{"formula": "Ba8PtAu2", "sg": "C2/m", "xc": "DFT (r2SCAN)", "mean Bader charge (Ba) [e]": 0.73, "mean Bader charge (Pt) [e]": -2.06, "mean Bader charge (Au) [e]": -1.89}
{"formula": "monoclinic BeB2H8", "sg": "C2/c", "xc": "r2SCAN+rVV10", "mean Bader charge (Be) [e]": 1.71, "mean Bader charge (B) [e]": 1.81, "mean Bader charge (H) [e]": -0.67}